We ran r2SCAN+rVV10 on the reaction AsH* → As* + H* (decomposition of an adsorbed fragment; the group's H moves to a surface Si atom that is three or more bonds from its site) bridging neighbouring atoms of two dimers in one row (Si and Si) on otherwise clean Si(001)-2×1 (2.36 nm² cell) (remark: the reference surface relaxed to a lower form) and found that its H-Si distance at the transition state (a bond that the reaction forms) is 1.81 Å, its As-H distance at the transition state (a bond that the reaction breaks) is 2.13 Å and its lower bound on the transition state's imaginary frequency is 856 cm-1.